Relaxed structures from a DFT study of Mo on Al's site in Ga7AlAs8 (F-43m)

They can include metastable forms and reference structures, such as a clean host or a free molecule. Learned potentials proposed many of the starting structures, and made any amorphous part.

A periodic cell (Al7As64Ga56Mo, atomic moments summing to 2.4 μB), relaxed in r2SCAN:
128
Lattice="-11.3396 0 11.3396 0 11.3396 11.3396 -11.3396 11.3396 0" pbc="T T T"
Ga -2.827 2.829 0.008
Ga -5.666 5.669 0.004
As -1.414 1.407 1.424
As -4.248 4.25 1.419
As -7.085 7.09 1.416
As -9.922 9.922 1.415
Ga -8.503 5.671 2.835
Ga -11.341 8.504 2.835
As -1.416 4.253 4.249
As -4.256 1.415 4.252
As -7.086 4.254 4.253
As -9.922 7.087 4.255
As -4.253 7.088 4.253
As -12.761 9.917 4.254
As -7.086 9.929 4.252
As -9.923 12.758 4.252
Ga -2.837 2.837 5.668
Ga -11.339 5.67 5.673
Al -5.67 5.672 5.667
Ga -8.501 8.507 5.67
Al -11.341 11.339 5.668
As -7.086 1.414 7.084
As -9.921 4.25 7.089
As -4.255 4.256 7.084
As -12.754 7.089 7.091
As -7.084 7.087 7.085
As -1.414 7.091 7.084
As -15.592 9.921 7.086
As -9.917 9.931 7.082
As -4.249 9.928 7.088
As -12.757 12.757 7.08
As -7.077 12.777 7.081
As -9.925 15.596 7.086
Ga -11.334 2.831 8.509
Ga -5.669 2.835 8.5
Ga -8.506 5.675 8.503
Ga -2.835 5.672 8.499
Ga -11.336 8.515 8.499
Ga -5.671 8.51 8.502
Ga -14.173 11.341 8.502
Ga -2.828 11.337 8.51
Ga -8.499 11.353 8.494
Ga -11.342 14.174 8.503
Ga -5.66 14.153 8.541
Ga -14.125 5.673 8.554
As -9.91 1.411 9.918
As -7.087 4.253 9.918
As -15.587 7.087 9.927
As -9.927 7.093 9.918
As -4.254 7.089 9.919
As -18.419 9.914 9.914
As -12.76 9.923 9.925
As -7.086 9.935 9.913
As -1.412 9.916 9.925
As -4.241 12.738 9.944
As -15.596 12.755 9.92
As -9.919 12.762 9.921
As -12.756 15.599 9.919
As -7.086 15.593 9.927
As -9.918 18.425 9.918
As -12.73 4.242 9.95
Ga -11.336 0.001 11.335
Ga -8.503 2.835 11.336
Al -11.337 5.677 11.339
Ga -5.675 5.675 11.336
Ga -19.842 8.505 11.335
Ga -14.179 8.51 11.349
Ga -8.507 8.517 11.323
Ga -2.836 8.505 11.338
Al -17.009 11.338 11.336
Ga -11.34 11.344 11.337
Al -5.672 11.338 11.341
Ga -14.173 14.174 11.331
Ga -8.505 14.177 11.346
Al -11.337 17.01 11.338
As -9.943 4.245 12.733
As -7.098 7.098 12.741
As -4.249 9.933 12.743
As -15.591 15.595 12.748
As -12.755 7.09 12.755
As -15.595 9.933 12.762
As -9.926 9.925 12.753
As -18.423 12.759 12.755
As -12.761 12.758 12.757
As -7.085 12.755 12.755
As -9.924 15.597 12.758
As -12.757 18.426 12.755
Ga -8.546 5.682 14.126
Ga -5.679 8.52 14.148
Ga -11.34 2.834 14.171
Ga -14.173 5.674 14.173
Ga -17.007 8.508 14.176
Ga -11.35 8.514 14.175
Ga -19.844 11.345 14.172
Ga -8.508 11.344 14.171
Ga -14.183 11.353 14.183
Ga -17.019 14.194 14.174
Ga -11.339 14.176 14.173
Ga -5.672 14.174 14.174
Ga -14.182 17.012 14.175
Ga -14.177 22.674 14.176
As -9.93 7.093 15.58
As -12.763 9.933 15.593
As -7.092 9.922 15.582
As -15.6 12.778 15.6
As -9.925 12.758 15.591
As -12.756 15.596 15.59
As -18.47 15.651 15.55
As -15.639 18.434 15.58
Ga -11.338 5.674 17.003
Ga -14.174 8.508 17.007
Ga -8.518 8.514 16.996
Ga -17.007 11.346 17.011
Al -11.335 11.338 17.005
Ga -5.673 11.333 17.004
Ga -19.842 14.19 16.999
Ga -14.143 14.158 17.018
Ga -8.504 14.173 17.006
Ga -14.185 19.831 17.008
Mo -16.946 16.916 17.058
As -9.928 9.928 18.423
As -12.737 12.739 18.434
As -18.427 18.421 18.376
As -15.492 15.532 18.534
Ga -11.334 8.506 19.842
Ga -19.835 17.009 19.837
Ga -17.007 19.827 19.832
Ga -19.84 22.67 19.839

A periodic cell (Al3As32Ga28Mo, charge +2, net moment 1 μB), relaxed in HSE06:
64
Lattice="0 11.3396 0 -11.3396 0 0 0 0 11.3396" pbc="T T T"
Al -11.337 5.67 0
As -7.082 1.421 1.397
As -1.405 1.423 1.403
As -9.909 4.25 1.396
As -4.244 4.247 1.395
As -7.082 7.087 1.393
As -1.415 7.089 1.413
As -9.908 9.928 1.405
As -4.242 9.915 1.412
Ga -8.491 0.016 2.822
Ga -2.817 0.007 2.817
Ga -11.317 2.842 2.819
Ga -5.634 2.817 2.801
Ga -8.513 5.696 2.802
Ga -2.81 5.656 2.817
Ga -11.325 8.515 2.817
Ga -5.678 8.525 2.815
As -9.918 1.415 4.24
As -4.245 1.405 4.234
As -7.083 4.249 4.215
As -1.397 4.252 4.237
As -9.923 7.087 4.234
As -7.077 9.934 4.237
As -1.417 9.912 4.233
As -4.28 7.05 4.266
Ga -2.802 2.816 5.622
Ga -8.514 8.53 5.622
Al -11.329 0.004 5.659
Ga -5.658 0.01 5.664
Ga -8.506 2.826 5.681
Mo -5.694 5.639 5.697
Ga -11.324 5.679 5.662
Ga -2.805 8.529 5.69
As -7.083 1.41 7.08
As -1.408 1.416 7.076
As -9.922 4.249 7.078
As -4.219 4.24 7.085
As -7.094 7.11 7.087
As -1.402 7.085 7.076
As -9.918 9.92 7.076
As -4.245 9.931 7.074
Ga -8.497 0.003 8.498
Ga -2.821 0.011 8.496
Ga -11.324 2.833 8.499
Ga -5.668 2.821 8.516
Ga -8.515 5.666 8.518
Ga -2.805 5.696 8.515
Ga -11.325 8.513 8.499
Ga -5.635 8.528 8.513
As -9.922 1.404 9.91
As -4.247 1.408 9.918
As -1.401 4.25 9.909
As -7.081 4.251 9.915
As -9.926 7.083 9.92
As -4.239 7.095 9.918
As -7.081 9.926 9.913
As -1.41 9.925 9.905
Ga -11.333 -0.001 11.333
Ga -8.5 2.832 11.319
Ga -2.815 2.838 11.32
Ga -5.649 5.684 11.327
Ga -8.498 8.517 11.322
Ga -2.814 8.517 11.337
Al -5.661 11.338 11.338

A periodic cell (Al3As32Ga28Mo, net moment 3 μB), relaxed in HSE06:
64
Lattice="0 11.3396 0 -11.3396 0 0 0 0 11.3396" pbc="T T T"
Ga -8.502 2.834 0
Al 0.001 5.669 -0.001
Al -5.666 11.336 -0.001
As -7.084 1.416 1.417
As -1.415 1.419 1.413
As -9.92 4.252 1.418
As -4.246 4.258 1.419
As -7.078 7.089 1.419
As -1.394 7.098 1.394
As -9.917 9.922 1.413
As -4.237 9.942 1.394
Ga -2.832 0.005 2.832
Ga -11.338 2.832 2.837
Ga -5.665 2.842 2.838
Ga -8.494 5.672 2.838
Ga -2.803 5.684 2.802
Ga -11.33 8.504 2.831
Ga -5.651 8.532 2.803
Ga -8.504 11.338 2.837
As -1.42 4.258 4.246
As -4.179 7.157 4.176
As -7.078 9.916 4.246
As -1.395 9.94 4.237
As -9.936 1.4 4.25
As -4.254 1.418 4.253
As -7.109 4.228 4.29
As -9.918 7.082 4.254
Mo -5.63 5.705 5.629
Ga -8.529 2.807 5.676
Ga -2.839 2.842 5.664
Ga 0 5.666 5.669
Ga -8.493 8.497 5.665
Ga -2.805 8.531 5.65
Ga -5.669 11.336 5.669
Al 0 11.336 5.665
As -7.087 1.412 7.087
As -1.417 1.416 7.083
As -9.924 4.249 7.087
As -4.292 4.228 7.108
As -7.108 7.043 7.108
As -1.421 7.089 7.078
As -9.921 9.918 7.083
As -4.247 9.915 7.078
Ga -2.838 -0.001 8.502
Ga -5.675 2.806 8.529
Ga -0.001 2.834 8.501
Ga -8.53 5.66 8.529
Ga -2.839 5.671 8.494
Ga -11.338 8.498 8.502
Ga -5.666 8.497 8.494
Ga -8.502 11.334 8.5
As -9.918 1.416 9.918
As -4.251 1.398 9.936
As -7.087 4.248 9.924
As -1.417 4.252 9.919
As -9.938 7.085 9.936
As -4.254 7.083 9.917
As -7.084 9.918 9.92
As -1.414 9.922 9.916
Ga -11.337 0 11.335
Ga -2.838 2.832 11.336
Ga -5.669 5.666 11.338
Ga -8.503 8.497 11.336
Ga -2.832 8.504 11.33

A periodic cell (Al3As32Ga28Mo, charge -2, net moment 1 μB), relaxed in HSE06 with forces of up to 0.15 eV/Å left:
64
Lattice="0 11.3396 0 -11.3396 0 0 0 0 11.3396" pbc="T T T"
Ga -2.835 2.836 0.002
Ga -5.671 5.665 0
Ga -8.5 8.501 0.002
As -7.077 1.411 1.407
As -1.421 1.411 1.42
As -4.256 4.242 1.425
As -9.924 4.259 1.407
As -7.093 7.08 1.425
As -1.401 7.092 1.4
As -9.926 9.916 1.418
As -4.244 9.934 1.4
Ga -2.845 0.002 2.845
Ga -0.002 2.835 2.834
Ga -2.817 5.675 2.817
Ga -11.332 8.491 2.844
Ga -5.661 8.519 2.817
Ga -8.501 11.334 2.833
Ga -5.714 2.855 2.871
Ga -8.48 5.622 2.871
As -9.936 1.399 4.237
As -4.174 7.161 4.172
As -1.401 9.934 4.244
As -4.257 1.425 4.257
As -1.425 4.241 4.256
As -7.047 4.289 4.349
As -9.91 7.079 4.257
As -7.095 9.912 4.255
Ga -8.503 2.833 5.639
Mo -5.584 5.751 5.583
Al -11.337 -0.001 5.659
Ga -2.872 2.855 5.714
Ga -0.002 5.665 5.67
Ga -8.48 8.464 5.714
Ga -2.819 8.518 5.659
Ga -5.671 11.334 5.67
As -4.35 4.288 7.047
As -7.047 6.985 7.047
As -7.084 1.426 7.083
As -1.407 1.411 7.076
As -9.909 4.252 7.083
As -1.426 7.08 7.092
As -9.925 9.929 7.076
As -4.255 9.911 7.094
Ga -11.336 2.842 8.493
Ga -5.64 2.831 8.503
Ga -2.871 5.622 8.479
Ga -8.505 5.696 8.504
Ga -5.714 8.464 8.479
Ga -0.003 8.501 8.499
Ga -8.493 11.338 8.492
Ga -2.834 11.334 8.5
As -9.913 1.421 9.912
As -4.237 1.399 9.936
As -7.085 4.251 9.908
As -1.408 4.259 9.924
As -9.938 7.099 9.937
As -4.257 7.079 9.909
As -7.077 9.928 9.925
As -1.419 9.916 9.924
Ga -11.334 0.003 11.333
Ga -8.493 2.842 11.335
Al -11.337 5.676 11.337
Ga -2.845 8.491 11.332
Al -5.66 11.338 11.336

A periodic cell (Al3As32Ga28Mo, charge +3), relaxed in HSE06 with forces of up to 0.15 eV/Å left:
64
Lattice="0 11.3396 0 -11.3396 0 0 0 0 11.3396" pbc="T T T"
As -7.092 1.419 1.409
As -1.407 1.419 1.407
As -9.917 4.244 1.409
As -4.258 4.254 1.394
As -7.083 7.078 1.394
As -1.423 7.104 1.422
As -9.917 9.928 1.407
As -4.231 9.913 1.422
Ga -8.507 0.007 2.815
Ga -2.821 0.012 2.82
Ga -11.329 2.829 2.816
Ga -5.614 2.794 2.791
Ga -2.778 5.6 2.777
Ga -8.542 5.721 2.791
Ga -11.324 8.515 2.82
Ga -5.737 8.559 2.777
As -9.918 1.417 4.243
As -7.062 4.273 4.236
As -1.422 9.914 4.229
As -4.255 1.401 4.254
As -1.394 4.254 4.257
As -9.934 7.081 4.253
As -7.083 9.941 4.257
As -4.38 6.956 4.38
Ga -2.791 2.794 5.612
Ga -8.541 8.544 5.613
Al -11.337 0 5.666
Ga -5.672 0.009 5.673
Ga -8.527 2.809 5.705
Mo -5.725 5.609 5.721
Ga -11.325 5.664 5.673
Ga -2.776 8.559 5.736
As -7.088 1.408 7.087
As -1.41 1.419 7.091
As -9.928 4.248 7.088
As -4.238 4.276 7.058
As -7.058 7.097 7.057
As -1.395 7.079 7.083
As -9.917 9.927 7.09
As -4.257 9.94 7.083
Ga -8.51 0.006 8.509
Ga -2.816 0.007 8.507
Ga -11.329 2.825 8.509
Ga -5.705 2.81 8.525
Ga -8.526 5.632 8.525
Ga -2.792 5.721 8.542
Ga -11.327 8.52 8.507
Ga -5.615 8.544 8.542
As -9.924 1.411 9.924
As -4.244 1.418 9.917
As -7.088 4.249 9.926
As -1.409 4.243 9.916
As -9.918 7.091 9.918
As -4.255 7.082 9.933
As -7.091 9.928 9.917
As -1.408 9.927 9.915
Ga -11.336 0 11.334
Al -5.667 0.001 11.337
Ga -8.51 2.826 11.328
Ga -2.816 2.829 11.328
Al -11.336 5.668 11.336
Ga -5.673 5.664 11.324
Ga -8.507 8.52 11.328
Ga -2.82 8.515 11.323

A periodic cell (Al3As32Ga28Mo, charge -3), relaxed in HSE06 with forces of up to 0.23 eV/Å left:
64
Lattice="0 11.3396 0 -11.3396 0 0 0 0 11.3396" pbc="T T T"
Ga -8.491 2.845 0.001
Ga -2.838 2.83 0.011
Ga -8.506 8.498 0.01
Ga -2.852 8.483 0.003
As -7.075 1.407 1.409
As -1.425 1.405 1.423
As -4.267 4.232 1.427
As -9.929 4.261 1.408
As -7.104 7.069 1.426
As -1.403 7.081 1.404
As -9.931 9.911 1.424
As -4.255 9.932 1.404
Ga -0.013 2.829 2.837
Ga -2.817 5.643 2.816
Ga -5.693 8.518 2.816
Ga -8.506 11.323 2.838
Ga -5.736 2.865 2.896
Ga -8.472 5.601 2.895
Ga -0.003 8.484 2.852
Ga -2.852 11.333 2.851
As -4.102 7.234 4.099
As -9.932 1.404 4.225
As -4.257 1.428 4.256
As -1.429 4.231 4.267
As -9.908 7.078 4.257
As -7.104 9.907 4.268
As -1.403 9.933 4.254
As -7.007 4.33 4.407
Mo -5.498 5.836 5.497
Ga -8.493 2.842 5.628
Al -11.332 0.004 5.654
Ga -2.898 2.865 5.736
Ga 0 5.663 5.672
Ga -8.471 8.438 5.736
Ga -2.816 8.519 5.69
Ga -5.673 11.337 5.672
As -4.409 4.33 7.009
As -7.006 6.926 7.007
As -7.083 1.434 7.083
As -1.408 1.408 7.074
As -9.902 4.253 7.082
As -1.429 7.068 7.103
As -9.928 9.928 7.074
As -4.268 9.907 7.102
Ga -5.628 2.84 8.495
Ga -0.001 2.844 8.491
Ga -2.896 5.601 8.473
Ga -8.496 5.707 8.494
Ga -5.736 8.44 8.472
Ga -0.013 8.499 8.504
Ga -8.492 11.335 8.492
Ga -2.837 11.322 8.503
As -9.911 1.425 9.912
As -4.225 1.401 9.931
As -7.084 4.252 9.899
As -1.408 4.261 9.929
As -9.935 7.11 9.931
As -4.257 7.079 9.908
As -7.074 9.928 9.929
As -1.426 9.91 9.931
Ga -11.334 0.001 11.333
Al -5.654 0.004 11.332
Al -11.333 5.682 11.332
Ga -5.674 5.661 11.337

A periodic cell (Al3As32Ga28Mo, charge -1, net moment 2 μB), relaxed in HSE06:
64
Lattice="0 11.3396 0 -11.3396 0 0 0 0 11.3396" pbc="T T T"
Ga -8.497 2.837 0.005
Ga -5.669 5.664 0
As -7.08 1.409 1.416
As -1.417 1.42 1.415
As -4.257 4.246 1.427
As -9.921 4.257 1.417
As -7.08 7.091 1.42
As -1.397 7.091 1.399
As -9.923 9.915 1.415
As -4.24 9.941 1.394
Ga -2.836 0.006 2.836
Ga -0.001 2.836 2.841
Ga -8.49 5.665 2.848
Ga -2.81 5.674 2.811
Ga -11.33 8.494 2.84
Ga -5.655 8.536 2.814
Ga -8.505 11.333 2.836
Ga -5.697 2.846 2.862
As -9.941 1.393 4.244
As -4.166 7.172 4.165
As -1.395 9.94 4.238
As -4.254 1.419 4.256
As -1.429 4.245 4.256
As -7.102 4.26 4.312
As -9.911 7.082 4.262
As -7.093 9.913 4.256
Mo -5.587 5.707 5.575
Ga -8.523 2.816 5.653
Ga -2.863 2.849 5.704
Ga 0 5.662 5.668
Ga -8.478 8.472 5.71
Ga -2.813 8.535 5.653
Ga -5.673 11.336 5.67
Al 0 11.335 5.664
As -7.086 1.423 7.086
As -1.414 1.409 7.081
As -9.916 4.249 7.086
As -4.317 4.27 7.094
As -7.056 6.991 7.058
As -1.419 7.091 7.079
As -9.922 9.927 7.08
As -4.255 9.915 7.09
Ga -8.498 0.001 8.498
Ga -5.655 2.822 8.518
Ga -0.002 2.837 8.496
Ga -8.506 5.676 8.507
Ga -2.849 5.664 8.486
Ga -11.335 8.502 8.502
Ga -5.704 8.472 8.476
Ga -2.835 11.333 8.504
As -9.917 1.423 9.918
As -4.246 1.397 9.936
As -7.088 4.247 9.92
As -1.417 4.256 9.917
As -9.93 7.087 9.929
As -4.261 7.083 9.912
As -7.079 9.925 9.918
As -1.417 9.915 9.925
Ga -11.335 0.002 11.335
Ga -2.841 2.836 11.338
Al -11.336 5.672 11.334
Ga -8.5 8.501 11.333
Ga -2.84 8.493 11.334
Al -5.665 11.337 11.336

A periodic cell (Al3As32Ga28Mo, charge -1), relaxed in HSE06:
64
Lattice="0 11.3396 0 -11.3396 0 0 0 0 11.3396" pbc="T T T"
Ga -5.67 5.666 0.002
Al 0 5.673 -0.001
Al -5.661 11.334 -0.001
As -7.079 1.411 1.403
As -1.414 1.416 1.413
As -4.249 4.248 1.417
As -9.923 4.257 1.403
As -7.088 7.09 1.417
As -1.409 7.093 1.408
As -9.92 9.921 1.415
As -4.241 9.927 1.408
Ga -8.495 -0.001 2.832
Ga -2.837 0.008 2.836
Ga -11.336 2.841 2.831
Ga -5.687 2.837 2.843
Ga -8.497 5.652 2.842
Ga -2.831 5.684 2.831
Ga -11.331 8.498 2.836
Ga -5.65 8.506 2.83
As -9.931 1.405 4.245
As -1.417 4.248 4.249
As -4.249 7.087 4.248
As -7.087 9.917 4.248
As -1.409 9.927 4.24
As -4.256 1.418 4.255
As -7.071 4.265 4.275
As -9.919 7.081 4.255
Ga -8.506 2.831 5.646
Ga -2.831 8.505 5.649
Ga -2.844 2.838 5.687
Mo -5.662 5.671 5.66
Ga -0.002 5.666 5.67
Ga -8.497 8.492 5.686
Ga -5.671 11.335 5.67
Al -0.001 11.334 5.66
As -7.086 1.422 7.085
As -1.403 1.411 7.078
As -9.915 4.25 7.084
As -4.276 4.266 7.069
As -7.068 7.059 7.067
As -1.417 7.089 7.088
As -9.924 9.932 7.078
As -4.249 9.918 7.086
Ga -8.499 0.002 8.498
Ga -2.833 0 8.495
Ga -11.335 2.837 8.498
Ga -5.647 2.832 8.504
Ga -8.503 5.688 8.502
Ga -2.843 5.652 8.496
Ga -11.334 8.505 8.496
Ga -5.686 8.492 8.496
As -9.917 1.42 9.917
As -4.246 1.406 9.93
As -7.085 4.25 9.914
As -1.404 4.257 9.922
As -9.929 7.089 9.929
As -4.255 7.081 9.918
As -7.079 9.932 9.922
As -1.416 9.921 9.92
Ga -11.334 0.001 11.333
Ga -8.498 2.838 11.335
Ga -2.832 2.841 11.335
Ga -8.496 8.505 11.333
Ga -2.837 8.498 11.33

A periodic cell (Al3As32Ga28Mo, net moment 1 μB), relaxed in HSE06:
64
Lattice="0 11.3396 0 -11.3396 0 0 0 0 11.3396" pbc="T T T"
Al -0.007 5.675 0.005
Al -5.662 11.332 0.002
As -7.081 1.416 1.409
As -1.416 1.416 1.412
As -9.926 4.254 1.406
As -4.242 4.257 1.409
As -7.085 7.086 1.413
As -1.415 7.095 1.415
As -9.916 9.925 1.411
As -4.246 9.918 1.417
Ga -8.498 0.002 2.833
Ga -2.834 0 2.832
Ga -11.336 2.835 2.829
Ga -5.647 2.828 2.822
Ga -8.507 5.668 2.828
Ga -2.826 5.675 2.831
Ga -11.331 8.505 2.83
Ga -5.671 8.506 2.829
As -9.938 1.4 4.245
As -7.085 4.237 4.248
As -1.41 4.252 4.246
As -7.084 9.923 4.249
As -1.415 9.92 4.24
As -4.249 1.416 4.255
As -9.919 7.086 4.251
As -4.259 7.074 4.261
Ga -5.67 0 5.668
Ga -8.522 2.818 5.655
Ga -2.823 2.832 5.667
Ga -11.334 5.667 5.667
Mo -5.69 5.658 5.674
Ga -8.505 8.507 5.669
Ga -2.827 8.504 5.66
Al -0.007 11.328 5.66
As -7.089 1.423 7.08
As -1.403 1.413 7.082
As -9.915 4.251 7.085
As -4.247 4.258 7.077
As -7.082 7.087 7.096
As -1.409 7.089 7.082
As -9.925 9.929 7.082
As -4.242 9.926 7.078
Ga -8.499 0.001 8.496
Ga -2.831 0.006 8.498
Ga -11.328 2.835 8.5
Ga -5.67 2.828 8.507
Ga -8.519 5.679 8.517
Ga -2.823 5.671 8.503
Ga -11.336 8.506 8.501
Ga -5.647 8.513 8.506
As -9.912 1.418 9.918
As -4.252 1.412 9.924
As -7.088 4.254 9.914
As -1.403 4.253 9.921
As -9.936 7.089 9.932
As -4.249 7.081 9.92
As -7.082 9.924 9.919
As -1.417 9.924 9.919
Ga -11.335 0.002 11.333
Ga -8.499 2.839 11.335
Ga -2.83 2.837 11.33
Ga -5.67 5.667 11.335
Ga -8.5 8.502 11.333
Ga -2.833 8.502 11.335

A periodic cell (Al3As32Ga28Mo, charge +2, net moment 1 μB), relaxed in DD-RSH-CAM:
64
Lattice="0 11.3396 0 -11.3396 0 0 0 0 11.3396" pbc="T T T"
Al -11.338 5.67 0.002
Al -5.661 11.337 0
As -7.08 1.418 1.394
As -1.406 1.422 1.404
As -4.242 4.248 1.395
As -9.912 4.252 1.393
As -7.082 7.089 1.393
As -1.413 7.088 1.411
As -9.909 9.927 1.406
As -4.243 9.917 1.409
Ga -8.491 0.015 2.823
Ga -2.817 0.007 2.819
Ga -11.317 2.842 2.82
Ga -5.634 2.818 2.801
Ga -8.512 5.695 2.801
Ga -2.812 5.66 2.819
Ga -11.324 8.515 2.819
Ga -5.674 8.523 2.816
As -9.922 1.411 4.244
As -4.246 1.405 4.235
As -7.083 4.248 4.216
As -1.398 4.253 4.237
As -9.923 7.086 4.234
As -7.076 9.933 4.236
As -1.414 9.915 4.235
As -4.279 7.052 4.269
Ga -2.801 2.816 5.622
Ga -8.514 8.531 5.622
Al -11.33 0.002 5.658
Ga -5.657 0.009 5.664
Ga -8.506 2.826 5.679
Mo -5.696 5.636 5.7
Ga -11.324 5.68 5.662
Ga -2.806 8.527 5.687
As -7.083 1.411 7.079
As -1.405 1.413 7.073
As -9.921 4.249 7.077
As -4.216 4.239 7.084
As -7.095 7.114 7.086
As -1.403 7.086 7.075
As -9.921 9.924 7.073
As -4.245 9.93 7.073
Ga -8.496 0.004 8.498
Ga -2.821 0.01 8.496
Ga -11.323 2.834 8.498
Ga -5.666 2.821 8.516
Ga -8.515 5.669 8.517
Ga -2.805 5.696 8.514
Ga -11.325 8.513 8.499
Ga -5.635 8.528 8.513
As -9.922 1.404 9.909
As -4.25 1.404 9.921
As -7.081 4.251 9.913
As -1.398 4.253 9.912
As -9.93 7.08 9.923
As -4.239 7.094 9.917
As -7.078 9.93 9.916
As -1.41 9.924 9.905
Ga -11.333 -0.001 11.333
Ga -8.5 2.832 11.318
Ga -2.815 2.838 11.32
Ga -5.649 5.684 11.328
Ga -8.498 8.517 11.322
Ga -2.815 8.516 11.336

A periodic cell (Al3As32Ga28Mo, charge +1, net moment 2 μB), relaxed in DD-RSH-CAM:
64
Lattice="0 11.3396 0 -11.3396 0 0 0 0 11.3396" pbc="T T T"
Al -0.005 5.676 0.005
Ga -2.825 8.511 0
Al -5.66 11.33 0.005
As -7.082 1.409 1.402
As -1.412 1.415 1.411
As -9.927 4.252 1.403
As -4.244 4.254 1.4
As -7.083 7.092 1.401
As -1.416 7.087 1.414
As -9.92 9.924 1.411
As -4.249 9.92 1.416
Ga -8.506 0.006 2.825
Ga -11.332 2.83 2.826
Ga -5.635 2.817 2.804
Ga -2.82 5.649 2.819
Ga -8.519 5.699 2.804
Ga -5.687 8.516 2.821
Ga -0.001 8.511 2.824
Ga -2.825 11.335 2.825
As -9.932 1.404 4.25
As -4.246 1.408 4.245
As -7.1 4.235 4.222
As -1.401 4.254 4.243
As -9.928 7.089 4.244
As -7.084 9.936 4.244
As -1.416 9.92 4.248
As -4.271 7.064 4.272
Ga -2.806 2.817 5.633
Ga -8.519 8.529 5.634
Ga -5.666 0.002 5.666
Ga -8.526 2.809 5.681
Mo -5.699 5.637 5.696
Ga -11.334 5.669 5.666
Ga -2.821 8.516 5.687
Al -0.006 11.33 5.659
As -7.084 1.41 7.083
As -1.404 1.41 7.081
As -4.224 4.237 7.097
As -9.924 4.252 7.084
As -7.098 7.111 7.098
As -1.401 7.092 7.082
As -9.926 9.932 7.081
As -4.244 9.935 7.083
Ga -8.503 0.002 8.502
Ga -2.826 0.006 8.505
Ga -11.334 2.832 8.503
Ga -5.681 2.809 8.524
Ga -8.526 5.655 8.526
Ga -2.805 5.699 8.518
Ga -11.331 8.511 8.505
Ga -5.635 8.529 8.52
As -9.92 1.415 9.919
As -4.251 1.405 9.931
As -7.083 4.251 9.924
As -1.404 4.252 9.927
As -9.931 7.086 9.931
As -4.245 7.089 9.927
As -7.082 9.932 9.925
As -1.412 9.925 9.919
Ga -11.336 0 11.336
Ga -8.504 2.832 11.333
Ga -2.826 2.83 11.332
Ga -5.668 5.67 11.334
Ga -8.505 8.51 11.331

A periodic cell (Al3As32Ga28Mo, charge -1), relaxed in DD-RSH-CAM with forces of up to 0.14 eV/Å left:
64
Lattice="0 11.3396 0 -11.3396 0 0 0 0 11.3396" pbc="T T T"
Al -0.004 5.671 0.005
Al -5.664 11.334 0.004
As -7.079 1.412 1.403
As -1.414 1.417 1.413
As -9.924 4.256 1.4
As -4.25 4.251 1.42
As -7.086 7.087 1.417
As -1.409 7.091 1.408
As -9.918 9.921 1.416
As -4.244 9.928 1.405
Ga -2.838 0.005 2.836
Ga -11.338 2.843 2.833
Ga -5.687 2.841 2.843
Ga -8.497 5.649 2.84
Ga -2.833 5.685 2.833
Ga -11.33 8.497 2.837
Ga -5.651 8.504 2.83
Ga -8.492 11.338 2.835
As -9.937 1.4 4.245
As -1.405 9.93 4.242
As -4.253 1.421 4.253
As -7.075 4.263 4.278
As -1.42 4.251 4.251
As -9.913 7.082 4.254
As -4.249 7.089 4.25
As -7.083 9.915 4.251
Ga -8.51 2.825 5.646
Ga -2.829 8.505 5.65
Ga -2.845 2.842 5.687
Mo -5.66 5.671 5.652
Ga 0.001 5.669 5.668
Ga -8.494 8.491 5.688
Ga -5.668 11.338 5.669
Al -0.003 11.334 5.662
As -7.084 1.423 7.085
As -1.403 1.412 7.076
As -9.912 4.253 7.082
As -4.282 4.268 7.071
As -7.066 7.052 7.067
As -1.419 7.087 7.087
As -9.925 9.935 7.076
As -4.25 9.915 7.084
Ga -8.497 0.004 8.496
Ga -2.835 0 8.491
Ga -11.33 2.84 8.494
Ga -5.645 2.826 8.508
Ga -2.841 5.648 8.496
Ga -8.509 5.692 8.506
Ga -11.334 8.502 8.495
Ga -5.689 8.494 8.495
As -9.916 1.421 9.917
As -4.247 1.399 9.937
As -7.082 4.255 9.908
As -1.399 4.256 9.926
As -9.937 7.086 9.937
As -4.255 7.082 9.91
As -7.078 9.936 9.927
As -1.419 9.919 9.916
Ga -8.493 2.841 11.328
Ga -2.834 2.842 11.337
Ga -5.668 5.668 11.338
Ga -8.496 8.503 11.335
Ga -2.839 8.496 11.329
Ga -11.335 11.338 11.332

A periodic cell (Al3As32Ga28Mo, charge -2, net moment 1 μB), relaxed in DD-RSH-CAM with forces of up to 0.19 eV/Å left:
64
Lattice="0 11.3396 0 -11.3396 0 0 0 0 11.3396" pbc="T T T"
Ga -2.835 2.837 0.002
Ga -5.671 5.665 -0.001
Ga -8.499 8.5 0.002
As -7.074 1.41 1.405
As -1.421 1.411 1.42
As -4.258 4.242 1.425
As -9.925 4.262 1.405
As -7.093 7.078 1.426
As -1.399 7.091 1.398
As -9.925 9.916 1.418
As -4.246 9.937 1.398
Ga -2.846 0.003 2.846
Ga -0.003 2.837 2.834
Ga -2.816 5.673 2.816
Ga -11.331 8.49 2.845
Ga -5.663 8.52 2.816
Ga -8.5 11.333 2.834
Ga -5.716 2.856 2.873
Ga -8.479 5.62 2.873
As -9.94 1.396 4.239
As -4.172 7.164 4.169
As -1.398 9.937 4.245
As -4.258 1.427 4.257
As -1.426 4.241 4.258
As -9.908 7.079 4.258
As -7.096 9.911 4.257
As -7.045 4.291 4.354
Ga -8.504 2.832 5.638
Mo -5.578 5.757 5.577
Ga -2.873 2.857 5.716
Ga -0.001 5.665 5.67
Ga -8.478 8.463 5.716
Ga -2.817 8.519 5.661
Al -11.338 11.338 5.659
Ga -5.671 11.334 5.67
As -4.356 4.29 7.045
As -7.045 6.979 7.045
As -7.084 1.428 7.083
As -1.405 1.41 7.073
As -9.908 4.252 7.084
As -1.426 7.078 7.093
As -9.926 9.931 7.073
As -4.257 9.91 7.094
Ga -11.336 2.843 8.492
Ga -5.639 2.831 8.504
Ga -2.873 5.62 8.478
Ga -8.506 5.697 8.504
Ga -5.717 8.463 8.478
Ga -0.003 8.5 8.497
Ga -8.492 11.338 8.492
Ga -2.835 11.333 8.498
As -9.913 1.421 9.912
As -4.24 1.396 9.94
As -7.085 4.251 9.906
As -1.406 4.262 9.925
As -9.941 7.096 9.94
As -4.258 7.079 9.907
As -7.073 9.93 9.926
As -1.419 9.916 9.924
Ga -11.334 0.003 11.333
Ga -8.493 2.842 11.335
Al -11.338 5.675 11.338
Ga -2.846 8.49 11.33
Al -5.66 11.337 11.338
